First-principles data

When Mo3NbTaAg [Cmm2] is calculated with GGA-PBEsol, the resistivity at 300 K is 21 μΩ cm.
We ran GGA-PBEsol on SiSn [P3m1] (+2.4% biaxial strain in the (10-10) plane, other dimensions held) (remark: doubtful) and found that its resistivity at 300 K is 70 μΩ cm.
We ran GGA-PBEsol on Ru3V [Pm-3m] and found that its resistivity at 300 K is 15 μΩ cm.
When AlNb [P63/mmc] is calculated with GGA-PBEsol, the resistivity at 300 K is 20 μΩ cm.
We ran r²SCAN on CuBa2Si [R3m] and found that its resistivity at 300 K is 56 μΩ cm.
We ran r²SCAN on WRu3 [P63/mmc] and found that its resistivity at 300 K is 28 μΩ cm.
In the lab, Au0.5Pt0.5 (alloy) shows a resistivity of 43.5 μΩ cm (quenched single-phase solid solution, approximate maximum near 50% Au). When AuPt [P-3m1] is calculated with GGA-PBEsol, the resistivity at 300 K is 11 μΩ cm.
We ran r²SCAN on AuBaSi [P-6m2] and found that its resistivity at 300 K is 40 μΩ cm.